When Cd<sub>2</sub>ZnTe<sub>2</sub>Se (space group #119) is calculated with HSE, the calculated energy band gap is 1.5 eV.
When Pb<sub>3</sub>Bi<sub>2</sub>Po<sub>2</sub>S<sub>4</sub> (space group #166) is calculated with HSE (remark: without spin-orbit coupling), the calculated energy band gap is 0.7 eV.
We ran HSE on SrFeSbO<sub>5</sub> (space group #55) and found that its calculated energy band gap is 3.0 eV.
We ran evGW0 on zinc blende magnesium selenide and found that its calculated energy band gap is 4.8 eV. In experiments on it, the band gap is 4.05 eV (zinc blende, 300 K).